{"formula": "SnSe₅", "sg": "C2/m", "xc": "DFT-r2SCAN", "remark": "doubtful", "hole mass (harmonic mean over directions) [m_e]": 0.484}